monoclinic NbO9Sr3V2 (P2)
functional: r²SCAN+U
hole mass (at 26° from the normal to the bc plane): 2.1 m_e
hole mass (along b): 2.6 m_e
hole mass (at 9° from [10−1]): 6.6 m_e

monoclinic AgO6SiTe (C2/c)
functional: r2SCAN meta-GGA
Neel temperature: 67 K
mean field temperature: 107 K
Curie Weiss temperature: -80 K
magnon bandwidth: 62 meV
fastest magnon speed: 46 km/s
slowest magnon speed: 16 km/s

orthorhombic Ag4Ba2Sn5 (Immm)
functional: r2SCAN meta-GGA
field gradient Vzz (Ba): 3.87 ×10²¹ V/m²
field gradient's asymmetry (Ba): 0.12
quadrupole coupling size (Ba): 22.1 MHz
highest NQR line (Ba): 11.1 MHz
field gradient Vzz (Ag): -5.27 ×10²¹ V/m²
field gradient's asymmetry (Ag): 0.14

tetragonal Ga3Pt12Sn (P4/mmm)
functional: r2SCAN meta-GGA
mean interband ε2 from 800 to 2500 nm: 25

monoclinic BiIn4Te2 (C2/m)
functional: r²SCAN+rVV10
band centre from the Fermi level (filled shells, Bi 6p): -2.84 eV
electrons per atom (filled shells, Te 5s): 1.7
band centre from the Fermi level (filled shells, Te 5s): -11.68 eV
electrons per atom (filled shells, Te 5p): 4.2
band centre from the Fermi level (filled shells, Te 5p): -3.27 eV

CsTmS2 (R-3m)
functional: r²SCAN+rVV10
mean Bader basin volume (Cs): 34.0 Å³
mean Bader basin volume (Tm): 14.6 Å³
mean Bader basin volume (S): 31.0 Å³

orthorhombic La2Pt3Sn5 (Cmc21)
functional: r2SCAN meta-GGA
electrons per atom (filled shells, Sn 5s): 1.4
band centre from the Fermi level (filled shells, Sn 5s): -7.89 eV
electrons per atom (filled shells, Sn 5p): 2.6
band centre from the Fermi level (filled shells, Sn 5p): -3.61 eV

orthorhombic Mo2O11P2 (Pnma)
functional: r2SCAN meta-GGA
energy of formation: -2.19 eV/atom

orthorhombic BaCu5Ga7 (Imm2)
functional: r2SCAN meta-GGA
volume: 15.9 Å³/atom

tetragonal CoGa3 (P42/mnm)
functional: r2SCAN meta-GGA
absorption of a small sphere in water (400 to 700 nm): 7.1 μm²/μm³
absorption of a small sphere in water (700 to 1350 nm): 4.9 μm²/μm³

orthorhombic AuPtSn2 (Pmmn)
functional: r2SCAN meta-GGA
states at the Fermi level: 0.36 per eV per atom

tetragonal BaCuSn2Zn (I-4m2)
functional: r2SCAN meta-GGA
states at the Fermi level: 0.33 per eV per atom